Calculated properties

| Compound | Case | Method | Remark | Result |
|---|---|---|---|---|
| (001) face of bare monoclinic ZrO₂ | ordered monolayer of the alcohol C4H10O (R-OH → RO* + H*, R = butyl, H* on a surface anion), 2.48 molecules per nm², 2 per cell | rev-vdW-DF2 | this kind of calculation missed its lab check; such tilts were far too large | average tail tilt angle from the surface normal 64.5 ° |
| bare tetragonal SrTiO3(001), SrO-ended | ordered monolayer of the phosphonic acid C10H6F17O3P (R-PO(OH)2 → RPO3H* + H*, R = 1H,1H,2H,2H-perfluorodecyl, H* on a surface anion) | r2SCAN+rVV10 on rev-vdW-DF2 geometries | not checked against measurements; a small difference, which magnifies errors; at one density or more, protons moved, so the layer isn't quite the equation's product; at one density or more, includes a rearrangement of the surface | reaction energy per additional molecule as coverage goes from 1.65 to 2.20 nm⁻² (negative if favourable) -4.3 eV; reaction energy per additional molecule as coverage goes from 2.20 to 3.30 nm⁻² (negative if favourable) -3.0 eV |
| [Ba(C₆H₅O₇)(OH)(H₂O)₆]2− in water | distorted bicapped square antiprismatic, singlet, ligand bound by 1 alcohol OH and 2 carboxyl O, protonated at coordinated alcohol O; ligand, in any protonation state: citrate | B3LYP-D4/C-PCM with no outer waters | - | Ba–OH bond length to the ligand's alcohol group 2.713 Å; d_min(Ba–O_carboxyl) 2.727 Å; longest bond distance between Ba and a carboxyl O of the ligand 3.097 Å; shortest Ba–O_w bond distance 2.860 Å; maximum Ba–O(water) bond length 2.950 Å; d(Ba–OH) 3.355 Å |
| bare Si(111), with adatoms and rest atoms (2×2) | C atom (bonded to H and 2 C) of intact adsorbed acetylacetone (enol), coverage 0.65 per nm² | r2SCAN ΔSCF on r2SCAN+rVV10 geometries | the real surface's full reconstruction is left out; at best metastable, as a reacted form is lower | C 1s binding energy (referenced to the vacuum level of the adsorbate-free surface, calibrated to one measured line) 288.92 eV |